DFT results

Formula  Symmetry  Functional  Remark  ΔE_f [eV per atom]
GaIrMgTi  F-43m  r2SCAN  -  -0.66
N5PSc2Si2Sr2  P1  PBEsol  -  -1.29
InGaPSb  P21/m  PBEsol  -  0.00
Au3Zn  I4/mmm  r2SCAN+SOC  -  -0.13
O6SbScSr2  R-3  HSE06  -  -2.78
SrMgAu2Ga2  P-3m1  PBEsol  -  -0.61
BaMg3O5Sr  Imm2  PBEsol  -  -2.59
Ba4CaS2Se3  Cm  r2SCAN+SOC  doubtful: it includes the strain energy of another functional's geometry  -2.36